Computed values

## interstitial La atom in amorphous SiOC with 9% C and no H, charge +3, mean over cells' lowest sites
r2SCAN results
remark: the glass is a bond-switching model
Bader charge of La: 2.32 e
net spin moment: 0 μB

## excess La atom dissolved in fluorosilicate glass (SiOF) at 7% F, charge +1, mean over cells
r2SCAN results
remark: the glass is a bond-switching model; charge or spin leaves the guest in some cells
Bader charge of La (at the transition state of migration): 2.27 e
net spin moment (at the transition state of migration): 0 μB
distance from La to its nearest atom (at the transition state of migration): 2.02 Å
strain energy of the glass (at the transition state of migration): 9.79 eV

## an extra La atom in amorphous Ga2O3, charge +3, mean over cells
r2SCAN results
remark: a learned potential made the glass
Bader charge of La (at the transition state of migration): 2.19 e
net spin moment (at the transition state of migration): 0 μB
distance from La to its nearest atom (at the transition state of migration): 2.25 Å
strain energy of the glass (at the transition state of migration): 7.48 eV

## La interstitial in hydrogenated amorphous silicon nitride (a-SiN:H, 20 at.% H), charge 0, mean over cells' lowest sites
r2SCAN results
remark: the glass is a bond-switching model; charge or spin leaves the guest in some cells; the guest binds to a flaw of the glass in some cells
Bader charge of La: 1.70 e
net spin moment: 1 μB

## an extra La atom in amorphous Ta2O5, charge +3, mean over cells' lowest sites
r2SCAN results
remark: a learned potential made the glass
Bader charge of La: 2.27 e
net spin moment: 0 μB

## an extra La atom in amorphous Si3N4, charge +3, mean over cells' lowest sites
r2SCAN results
remark: a learned potential made the glass; the guest binds to a flaw of the glass in some cells
Bader charge of La: 2.08 e
net spin moment: 0 μB

## Cu in #225, cleavage through a sheet of La on Cu sites in the (111) plane, 4.52 La per nm² or 1 per 4 primitive cells of the plane, neutral cell, cut between atomic planes 2.06 Å apart, with La in the crystal before cleaving
r2SCAN results
remark: the guests by themselves already part the crystal
Bader charge of La: 1.52 e
shortest La-Cu distance: 3.009 Å
expansion normal to the sheet: 2.17 Å

## Ir in Fm-3m, La on Ir's site at the intrinsic stacking fault on (111)
r2SCAN results
Bader charge of La (on the site nearest the fault plane): 1.27 e
distance from La to its nearest atom (on the site nearest the fault plane): 2.812 Å
Bader charge of La (far from the fault): 1.27 e
distance from La to its nearest atom (far from the fault): 2.798 Å
relaxation volume (far from the fault): 12.6 Å³

## additional La atom in organosilicate glass (SiCOH) containing one CH3 group for every three Si, charge +1, mean over cells
r2SCAN results
remark: the glass is a bond-switching model
Bader charge of La (at the transition state of migration): 1.77 e
net spin moment (at the transition state of migration): 0 μB
distance from La to its nearest atom (at the transition state of migration): 2.12 Å
strain energy of the glass (at the transition state of migration): 7.23 eV

## excess La atom dissolved in methylated organosilicate (SiCOH), one –CH3 per Si, charge +1, mean over cells' lowest sites
r2SCAN results
remark: the glass is a bond-switching model
Bader charge of La: 2.11 e
net spin moment: 0 μB

## interstitial La in amorphous SiO2, charge +1, mean over cells
r2SCAN results
remark: a learned potential made the glass
Bader charge of La (at the start of migration): 2.25 e
net spin moment (at the start of migration): 0 μB
distance from La to its nearest atom (at the start of migration): 2.11 Å
strain energy of the glass (at the start of migration): 8.89 eV

## interstitial La in amorphous AlN, charge +2, mean over cells' lowest sites
r2SCAN results
remark: a learned potential made the glass; charge or spin leaves the guest in some cells
Bader charge of La: 1.78 e
net spin moment: 1 μB